DFT results

crystal, space group, system, method, remark, result
amorphous InGaZnO4 cooled from the melt at 270 K/ps, -, "O atom (bonded to 1 In, 2 Ga and 1 Zn; to 1 In and 2 Ga without the defect; 2.51 Å from the defect) at interstitial H (charge -1; as H on metal; nearest metals Ga at 1.6 Å, Ga at 2.2 Å, In at 2.2 Å, Ga at 2.8 Å and Zn at 3.0 Å)", HSE06 on r²SCAN geometries, such values missed their lab check; a learned potential made the glass; usually not the lowest form at this charge, C_Q (e²qQ/h) of ¹⁷O -2.43 MHz
Al1 Co1, Pm-3m, B at a vacancy trap on the Co sublattice, RPBE on rescaled r²SCAN geometries, "not checked against measurements; run without spin, though r2SCAN would give the crystal moments", base-10 logarithm of the number of vacancies per host atom needed to bind half of the boron atoms at 100 °C -15.5; base-10 logarithm of the number of vacancies per host atom needed to bind half of the boron atoms at 400 °C -9.0; base-10 logarithm of the number of vacancies per host atom needed to bind half of the boron atoms at 800 °C -6.1
H interstitial in amorphous In-Ga-Zn-O (In:Ga:Zn = 1:2:1), -, 171-atom sample no. 3, HSE06 (relaxed in HSE06), "a learned potential made the glass; the activation energy is too high, to judge by measurements", "effective long-range hopping barrier with the deepest site as energy zero, charge +1 1.38 eV"
B82-Zr2Al, -, r2SCAN structure, r²SCAN + SOC + Boltzmann transport with a constant mean free path, the same calculation in r2SCAN missed its lab check, effective carrier density derived from the magnitude of the averaged Hall coefficient at 295 K 5.66 ×10²² cm⁻³; Hall mobility μH at 295 K per nanometer of mean free path 0.867 cm²/Vs
polar orthorhombic (Pca21) HfO2, -, "(001) film at +1% biaxial strain, uniform polarization reversal with oxygen crossing the cation planes, through Pbcm", DFT-LDA, the same calculation in r2SCAN+rVV10 missed its lab check; real films switch at far lower fields, "intrinsic switching field from the maximum slope of the energy path, forward 17.7 MV/cm; intrinsic coercive field for backward switching, from the steepest slope of the energy path 17.6 MV/cm"
amorphous In2O3, -, "O atom (bonded to 4 In; 3.16 Å from the defect) at an O vacancy holding one H (charge +1; as H on metal; the missing O was bonded to 4 In; nearest metals In at 2.2 Å, In at 2.2 Å, In at 2.4 Å, In at 2.6 Å and In at 3.6 Å)", r2SCAN meta-GGA, "not checked against measurements; a learned potential made the glass; includes a lasting rearrangement of the glass; without the cell's charged background, about 0.2 eV higher per unit of positive charge; with the core hole its sign may differ", initial-state O 1s binding energy relative to the average for oxygen in the defect-free film 0.30 eV; initial-state O 1s core-level shift (CLS) from the same atom's binding energy in the pristine structure 0.00 eV
aqueous [Ru(NH3)5(OH)]²⁺, -, "octahedral, doublet", B3LYP-D4/C-PCM with no outer waters, -, O–H bond length for the most positively charged H 0.971 angstrom; vibrational zero-point energy 549.6 kJ mol⁻¹; number of atoms coordinated to Ru 6
"Si(100)-(2×1), with one H on each dimer atom", -, "reaction Si-H* + MoCp2H2 → Si-MoH(C5H5)2* + H2 (MoCp2H2 = bis(cyclopentadienyl)dihydridomolybdenum), 1.18 nm² cell", optB88-vdW//r²SCAN+rVV10, r2SCAN+rVV10 missed its lab check on barriers, Ea from the adsorbed state 1.77 eV; energy of the transition state with respect to the separated reactants 1.12 eV
hydroxylated α-Al2O3 (0001) facet with bridge-bonded OH at a surface concentration of 15.3/nm², -, "C atom (in C2H6Ga; bonded to 3 H and Ga; one of 2 alike) of the adsorbed product of the step O-H* + GaMe3 → O-GaMe2* + CH4, coverage 0.73 per nm²", r²SCAN on r²SCAN+rVV10 geometries, the product may have lower forms, "C Bader charge (ground state) -0.43 e; final-state partial charge on C from Bader analysis, including the charge of the core hole -1.23 e; number of electrons gained by the adsorbate on core-hole formation from Bader analysis, which overestimates the charge transfer 0.15"
gaseous ZnCl2(OH2), -, name: aquadichlorozinc, ωB97M-V//ωB97X-D3(BJ), -, Zn 4s AO contribution to the excess-electron MO (fragmented anion) 57 %; Cl 3p AO contribution to the excess-electron MO (fragmented anion) 23 %; portion of the attached electron's MO in the fragmented anion not spanned by the occupied free-atom shells 16 %; rms radius of the added electron's orbital after fragmentation of the anion 2.0 angstrom
amorphous In-Ga-Zn oxide (In:Ga:Zn = 10:1:1), -, "O atom (bonded to 3 In and 1 Ga; 3.83 Å from the defect) at interstitial H (charge -1; as H on metal; nearest metals In at 1.8 Å, In at 2.0 Å, Ga at 3.2 Å, In at 3.3 Å and Zn at 3.5 Å)", LAK on r²SCAN geometries, such values missed their lab check; a learned potential made the glass; usually not the lowest form at this charge, C_Q (e²qQ/h) of ¹⁷O 1.52 MHz
gas-phase reaction Sn(OEt)4 + HF → SnF(OEt)3 + EtOH, -, -, transition-state theory on r²SCAN-D4//PBE0-D3(BJ), not checked against measurements; the saddle lies below the separated products; the reactants first form a complex; the barrier from the reactants' complex may be much higher; at the collision or kT/h limit, log10 of the pseudo-first-order rate constant in s⁻¹ at 100 Pa of co-reactant and 200 °C 6.9
"BuOH adsorbed on diamond(100)-(2×1), with one H on each dimer atom", -, "coverage 0.99 per nm², intact", HSE06-D3//r²SCAN+rVV10, not checked against measurements, adsorption energy E_ads (negative = exothermic) -0.40 eV
"substrate-free HfO2 film with a thickness of 6 cation layers, cut parallel to the (001) plane of the polar Pca21 crystal", -, "polar axis c, 1×2 cell, with 2 × (OH⁻ added on the positive face and H⁺ added on the negative face), doped with 1 Ca for Hf and 1 O vacancy per 52 Å² cell, dopants in the outermost cation layer at the polarization's negative face", r²SCAN+rVV10, not checked against measurements, solution energy (taking up rock-salt CaO and giving off monoclinic HfO2) -0.976 eV per Ca
(CH3)3CN* on Si-terminated tetragonal MoSi2(112) with N* preadsorbed at 7.3 nm⁻², -, 1.24 nm² cell, rev-vdW-DF2, the surface itself rearranges; an adsorbed state may be short-lived; the layer has a lower arrangement that the search missed; may include a further rebuilding of the surface, "shortest interfacial N–Si bond, adsorbate N to surface Si 1.78 angstrom; longest intra-adsorbate C-C bond length 1.54 angstrom; adsorbate C–N bond length 1.49 angstrom"
Ge–H bond-breaking reaction between the HF2⁻ anion and the Ge model cluster GeH(GeH3)2-H with water as solvent, -, "6 further explicit waters, etchant at 1 mol/L, direct path with no adduct", PBE0-D3(BJ)/SMD//B3LYP-D4, this method missed its lab check; ωB97M-V's barriers for Ge and SiGe are far above those from measured etch rates, Gibbs free energy barrier at 25 °C (largest rise from the reactants or any preceding minimum) 132.1 kJ mol⁻¹; decadic logarithm of the Eyring–Polanyi rate per bond in s⁻¹ at 25 °C with etchant at 1 mol dm⁻³ -10.3
amorphous form of Ga2O3, -, "O atom (bonded to 3 Ga; 3.07 Å from the defect) at interstitial H (charge +1; as a hydroxyl; nearest metals Ga at 2.3 Å, Ga at 2.3 Å, Ga at 2.8 Å, Ga at 2.8 Å and Ga at 3.2 Å)", HSE06 on r²SCAN geometries, such values missed their lab check; a learned potential made the glass, C_Q (e²qQ/h) of ¹⁷O 5.92 MHz
adatom of H on the Se face on free-standing monolayer WSSe (Janus 2H), -, -, HSE06 hybrid DFT, the same atoms are lower as another defect; not checked against measurements, formation enthalpy of the neutral defect with respect to H2(g) 2.06 eV
Cu(111) (clean surface), -, "reaction HfCp(NMe2)3 → C11H22HfN3* + H* (by C-H scission; HfCp(NMe2)3 = (cyclopentadienyl)tris(dimethylamido)hafnium) at a full inhibitor layer of methanethiol (bound by MeSH → CH3S* + ½ H2; 6.1 per nm²), 1.48 nm² cell, gas at 10 Pa", transition-state theory on rev-vdW-DF2//r²SCAN+rVV10, "not checked against measurements; other bonds change too; the inhibitors move aside, over an unknown barrier; with estimated vibrations", "lg(k_rev/s⁻¹), T = 250 °C 4.4"
wurtzite AlN, P63mc, "N on Al's site, net spin 1 μB at charge -1 and 2 μB at charge -2", r2SCAN meta-GGA, such energies were too low in their lab check, "E_opt (vertical), electron photoionization to the conduction band from charge -2 3.32 eV; vertical emission energy for recombination of a valence band hole with the defect in charge state -2 1.59 eV"
"amorphous mixed oxide of indium, gallium and zinc in the atomic proportions 1:1:4", -, "Zn atom (bonded to 4 O; 3.83 Å from the defect) at interstitial H (charge -1; as a hydroxyl; nearest metals Zn at 2.4 Å, Zn at 2.5 Å, Ga at 2.5 Å, Ga at 2.8 Å and In at 3.2 Å)", r2SCAN meta-GGA, "not checked against measurements; a learned potential made the glass; it may ionize in a larger cell; metals trap two of the electrons, and in HSE06 such forms are almost never as stable as charge +1; includes a lasting rearrangement of the glass; without the cell's charged background, about 0.2 eV higher per unit of positive charge; with the core hole its sign may differ", initial-state Zn 1s binding energy relative to the average for zinc in the defect-free film -0.01 eV; initial-state Zn 1s core-level shift (CLS) from the same atom's binding energy in the pristine structure 0.06 eV
the gas-phase dissociative electron attachment e⁻ + SiMe2(NH2)2 → SiMe(NH2)2 + CH3⁻, -, -, B2GP-PLYP-D3(BJ)//ωB97X-D3(BJ), not checked against measurements, thermochemical threshold Eth(0 K) 3.92 eV
an isolated pair of neutral Tc and Lu atoms, -, "lowest electronic state found, head-on collision, by centre-of-mass energy", scalar-relativistic r²SCAN, not checked against measurements; r2SCAN's free Tc atom has a configuration that isn't the lowest in CCSD(T), minimum internuclear distance at a collision energy of 1 eV 1.757 angstrom; minimum internuclear distance at a collision energy of 3 eV 1.686 angstrom; minimum internuclear distance at a collision energy of 10 eV 1.543 angstrom; minimum internuclear distance at a collision energy of 30 eV 1.363 angstrom; minimum internuclear distance at a collision energy of 100 eV 1.137 angstrom
"silicon dangling bond with two N neighbors and one O neighbor, near the interface between Si(001) and Si4O5N2", -, "1.9 Å into the amorphous Si4O5N2 from interface 1, total charge 0, reaction: Si• + HF → Si-F + H", RPBE, "one path at one site in one model; the bonds that change differ from those named; the released atom ends up bonded, not free; may include a change elsewhere in the stack; not checked against measurements", barrier for the forward reaction 1.07 eV
a free-standing (001) film of 6 cation layers cut from monoclinic (P21/c) HfO2, -, "2×1 cell, bare, doped with 1 Si for Hf per 53 Å² cell, dopants in the middle layers", LDA on r²SCAN+rVV10 geometries, not checked against measurements, "Si solution energy E_sol (α-cristobalite as source, monoclinic HfO2 as by-product) 1.493 eV per Si; magnitude of the change in the vacuum-level step ΔE_vac due to doping 0.11 eV"
*BN(CH3)2 → *N(CH3)2 + *B over W(110), -, -, rev-vdW-DF2, this method missed its lab check, activation barrier relative to the adsorbed reactant 1.31 eV
reaction B(SH)2(g) + e⁻ → B(SH)⁻(g) + SH(g), -, -, r²SCAN-D4//ωB97X-D3(BJ), not checked against measurements, thermochemical threshold Eth(0 K) 3.07 eV
Al1 Cu1, C2/m, "(110) slab, outer planes as cut: Al/Cu/Cu/Cu at depths of 0.0/0.2/0.6/1.0 Å, axes: 12.1 × 4.1 × 6.9 Å", r²SCAN+rVV10//rev-vdW-DF2, not checked against measurements, surface formation energy (at mid-range chemical potentials) 1.87 J/m²
Ru(0001) (clean surface), -, "reaction BuCCH → C6H9* + H* (by C-H scission; BuCCH = 1-hexyne), 1.01 nm² cell", r²SCAN+rVV10, -, dTS(C–H) of the bond cleaved in the reaction 1.57 angstrom; lower bound on the imaginary frequency along the reaction coordinate at the transition state 913 1/cm; zero-point energy correction to the transition-state energy relative to the separated reactants -0.17 eV
the second transition state in the aqueous cleavage of the Ge-H bond of GeH(SiH3)F-H (a cluster model of SiGe) by HF2⁻, -, "3 further explicit waters, etchant at 1 mol/L, associative path; at this point: Ge-H breaks and H transfer", B3LYP-D4/C-PCM, -, interatomic distance r(Ge-H) for the bond to the departing group 1.960 angstrom; absolute value of the imaginary frequency 542 1/cm
ML NbOBr2 (structure type: NbOI2), -, "at -2% strain along the halogen-bridged axis with the other axis held, relaxed from a polar start", HSE06 on r²SCAN+rVV10 geometries, not checked against measurements, in-plane electric polarisation (P_2D) 130 pC/m; metal-ion effective charge averaged over its polar off-centering 9.6 e
amorphous hydrogenated silicon with 10 at.% hydrogen content (simulated as H12Si108), -, one CH4 molecule, transition-state theory on rev-vdW-DF2 on r²SCAN+rVV10 geometries, "not checked against measurements; a learned potential made the glass; uncertain by an order of magnitude or more; a real film may be far more permeable; in some cells a lower path may be missing, or what the saddle joins is unconfirmed, or the barrier is only a lower bound for its path, or one of the path's saddles is unconfirmed, so the barrier may be too low", common logarithm of the infinite-dilution permeability in mol m⁻¹ s⁻¹ Pa⁻¹ at T = 25 °C (median of 5 supercells) -91.7; common logarithm of the infinite-dilution permeability in mol m⁻¹ s⁻¹ Pa⁻¹ at T = 200 °C (median of 5 supercells) -63.5; common logarithm of the infinite-dilution permeability in mol m⁻¹ s⁻¹ Pa⁻¹ at T = 400 °C (median of 5 supercells) -49.1